DFT (r2SCAN) gives ThAgSn (P63/mmc) an avg. Bader vol. (Th) of 25.5 Å^3, an avg. Bader vol. (Ag) of 22.4 Å^3 and an avg. Bader vol. (Sn) of 28.3 Å^3.
r2SCAN+rVV10 gives C5H8FNO2 (P212121) an avg. Bader vol. (C) of 7.1 Å^3, an avg. Bader vol. (H) of 4.7 Å^3, an avg. Bader vol. (O) of 16.7 Å^3, an avg. Bader vol. (N) of 10.8 Å^3 and an avg. Bader vol. (F) of 15.1 Å^3.
DFT (r2SCAN) predicts that KBrO4 (Pnma, No. 62) has an avg. Bader vol. (K) of 19.8 Å^3, an avg. Bader vol. (Br) of 9.2 Å^3 and an avg. Bader vol. (O) of 17.3 Å^3.
r2SCAN+U+rVV10 predicts that KSrFe2I8 (P1, No. 1) has an avg. Bader vol. (K) of 23.1 Å^3, an avg. Bader vol. (Sr) of 21.1 Å^3, an avg. Bader vol. (Fe) of 15.3 Å^3 and an avg. Bader vol. (I) of 50.1 Å^3.
DFT (r2SCAN) predicts that Ca3B6O11(OH)2 (P-1, No. 2) has an avg. Bader vol. (Ca) of 12.0 Å^3, an avg. Bader vol. (H) of 1.5 Å^3, an avg. Bader vol. (B) of 1.3 Å^3 and an avg. Bader vol. (O) of 13.8 Å^3.
DFT (r2SCAN) gives CoPdZn2 (P4/mmm, No. 123) an avg. Bader vol. (Co) of 12.7 Å^3, an avg. Bader vol. (Pd) of 16.3 Å^3 and an avg. Bader vol. (Zn) of 11.7 Å^3.
r2SCAN+rVV10 predicts that CsCeCdS3 (Cmcm) has an avg. Bader vol. (Cs) of 38.2 Å^3, an avg. Bader vol. (Ce) of 20.3 Å^3, an avg. Bader vol. (Cd) of 19.1 Å^3 and an avg. Bader vol. (S) of 34.0 Å^3.
r2SCAN+U gives RbPbNpCl6 (P-31c) an avg. Bader vol. (Rb) of 30.2 Å^3, an avg. Bader vol. (Pb) of 24.7 Å^3, an avg. Bader vol. (Np) of 21.3 Å^3 and an avg. Bader vol. (Cl) of 37.2 Å^3.
DFT (r2SCAN) predicts that La2AgZn3Ga4 (P-4m2, No. 115) has an avg. Bader vol. (La) of 23.1 Å^3, an avg. Bader vol. (Ag) of 21.5 Å^3, an avg. Bader vol. (Zn) of 17.6 Å^3 and an avg. Bader vol. (Ga) of 19.7 Å^3.
r2SCAN+rVV10 predicts that Ca8As5I (I-4, No. 82) has an avg. Bader vol. (Ca) of 14.7 Å^3, an avg. Bader vol. (As) of 41.0 Å^3 and an avg. Bader vol. (I) of 42.2 Å^3.
DFT (r2SCAN) predicts that Zr6MoAu (I4/mmm, No. 139) has an avg. Bader vol. (Zr) of 20.0 Å^3, an avg. Bader vol. (Mo) of 23.6 Å^3 and an avg. Bader vol. (Au) of 25.5 Å^3.
DFT (r2SCAN) gives Y2ZnAl2 (C2/m, No. 12) an avg. Bader vol. (Y) of 18.0 Å^3, an avg. Bader vol. (Zn) of 25.4 Å^3 and an avg. Bader vol. (Al) of 25.0 Å^3.